At the r²SCAN level, amorphous Sr0.9Hf0.1O1.1 on monolayer WS2 (remark: a learned potential made the glass; this method failed its lab check) shows a gate dielectric density of 4.689 g/cc and an electronic contribution to the insulator's dielectric constant of 3.300.

According to r²SCAN, intermetallic BaAu4In2 (I4/mmm) has a principal component of the electric field gradient at the gold site of 7.10 ×10²¹ V/m² and an EFG asymmetry (Au) of 0.91.

According to r²SCAN+SOC, FeCoB (iron cobalt boride) (Pmma) has a magnetocrystalline anisotropy K of 0.12 MJ/m³, a MCA energy of 0.011 meV per magnetic atom, a μ₀H_K of 0.18 T, a magnetic hardness parameter √(K/(μ₀M_s²)) of 0.23 and an upper limit of the energy product of 222 kJ/m³.

According to r²SCAN+rVV10, ordered Mg0.5Hg0.5Se (R3m) has a magnitude of CQ(Hg) of 7.89 MHz and a highest Hg NQR frequency of 3.95 MHz.

According to r²SCAN+SOC, BiIn2GaS6 (bismuth indium gallium sulfide) (P2_1/m) has an intrinsic Seebeck coefficient along the direction of highest electrical conductivity at 900 K of -586 μV K⁻¹, a thermopower S at 900 K (undoped, direction of second-highest electrical conductivity) of 438 μV K⁻¹ and a Seebeck coefficient α without doping (third most conductive axis, T = 900 K) of -496 μV K⁻¹.

At the r²SCAN level, the 189Os Mössbauer spectrum of Zr2MnOs3 (R-3m) shows an electric quadrupole interaction parameter eQV_zz for osmium of -16.23 mm/s, a principal component of the electric field gradient at the osmium site of -22.8 ×10²¹ V/m² and an EFG asymmetry (Os) of 0.53.

According to r²SCAN, Na2NdBiS4 (P2/m) (remark: 4f levels left out) has a computed band gap with SOC of 1.81 eV and a computed smallest same-k valence-to-conduction gap with SOC of 2.03 eV.

According to r²SCAN+rVV10, C24H26Br2Si2 (P-1) has an average net Bader charge per H atom of 0.02 e.

At the r²SCAN level, Co2Ir (Immm) shows a magnitude of CQ(Ir) of 173 MHz and a highest Ir NQR frequency of 89.8 MHz.

At the r²SCAN level, Rh2(SO4)3 (R-3) (at 300 K) shows a κ_lat of 2.7 W/(m K), a κL (isotopically pure) of 2.7 W/(m K), a phonon thermal conductivity for a grain size of 100 nm of 2.1 W/(m K), a lattice thermal diffusivity of 1.3 mm²/s and an anharmonic linewidth/frequency (heat-capacity-weighted, %) of 2.0.

According to r²SCAN+rVV10, HgBrCl (P2_1/m) has a principal component of the electric field gradient at the mercury site of -45.5 ×10²¹ V/m², an EFG asymmetry (Hg) of 0.02, a magnitude of CQ(Hg) of 425 MHz and a highest Hg NQR frequency of 213 MHz.

According to r²SCAN, Nb6MnIn (Pm-3) has a TC of 760 K, a mean-field ordering temperature of 869 K, a paramagnetic Curie temperature θp of 869 K and a magnon bandwidth of 181 meV.

According to r²SCAN+U with HSE06's shift, melt-quenched amorphous 59Bi2O3–41La2O3 (mol%) (remark: a learned potential made the glass) has a computed Tauc band gap of 3.150 eV and a refractive index at 633 nm of 2.247.

According to r²SCAN+rVV10, Sb(0001)/Mg-ended KMgF3(001) has an equilibrium interface separation deq of 3.09 angstrom.

According to r²SCAN, the 197Au Mössbauer spectrum of Y2AuO2 (yttrium gold oxide) (I4/mmm) has an Au quadrupole splitting of 3.82 mm/s, a principal component of the electric field gradient at the gold site of 36.0 ×10²¹ V/m² and an EFG asymmetry (Au) of 0.00.

At the r²SCAN with HSE06 band edges level, the point defect Al_Ti in strontium titanium trioxide (SrTiO3) (Imma) (in the growth limit that most favours this defect) (remark: By its imaginary polar vibration the perfect crystal would distort at 0 K, and these numbers are for the undistorted form) shows a formation energy (charge -1, Fermi level at VBM) of 1.61 eV.